DFT results

r²SCAN+rVV10 predicts that Rb<sub>2</sub>KAlAs<sub>2</sub> (space group Ibam) has a K quadrupolar coupling magnitude of 5.89 MHz, a position of the highest-frequency peak in the potassium NQR spectrum of 2.99 MHz, an Al-site V<sub>zz</sub> of 0.167 ×10²¹ V/m², an electric field gradient asymmetry η at the aluminum nucleus of 0.81, an Al quadrupolar coupling magnitude of 0.592 MHz and a position of the highest-frequency peak in the aluminum NQR spectrum of 0.161 MHz.
r²SCAN+rVV10 predicts that CaLa<sub>2</sub>Te<sub>2</sub> (space group P4/mbm) has a La quadrupolar coupling magnitude of 30.7 MHz, a position of the highest-frequency peak in the lanthanum NQR spectrum of 5.98 MHz, a Te-site V<sub>zz</sub> of 8.25 ×10²¹ V/m² and an electric field gradient asymmetry η at the tellurium nucleus of 0.02.
r²SCAN+rVV10 predicts that KMnVTe<sub>3</sub> (space group P2<sub>1</sub>/m) has a Mn quadrupolar coupling magnitude of 15.7 MHz, a position of the highest-frequency peak in the manganese NQR spectrum of 4.68 MHz, a V-site V<sub>zz</sub> of 4.30 ×10²¹ V/m², an electric field gradient asymmetry η at the vanadium nucleus of 0.48, a V quadrupolar coupling magnitude of 5.40 MHz and a position of the highest-frequency peak in the vanadium NQR spectrum of 1.13 MHz.
r²SCAN+U predicts that Ba<sub>2</sub>CuTi<sub>2</sub>F<sub>14</sub> (space group C2/c) has a Cu quadrupolar coupling magnitude of 88.7 MHz, a position of the highest-frequency peak in the copper NQR spectrum of 48.8 MHz, a Ti-site V<sub>zz</sub> of 3.17 ×10²¹ V/m², an electric field gradient asymmetry η at the titanium nucleus of 0.77, a Ti quadrupolar coupling magnitude of 19.0 MHz and a position of the highest-frequency peak in the titanium NQR spectrum of 3.81 MHz.